First-principles data

compound, case, method, remark, ¹⁷O QCC (C_Q) [MHz], ηQ
a-InGaZnO₄ (cooling rate 3 K/ps), "O atom (bonded to 3 Ga; 3.03 Å from the defect) at an O vacancy (charge 0; the missing O was bonded to 3 In; nearest metals In at 1.7 Å, In at 2.1 Å, In at 2.4 Å, Ga at 2.9 Å and Ga at 3.5 Å)", r²SCAN, such values missed their lab check; a learned potential made the glass, 5.18, 0.56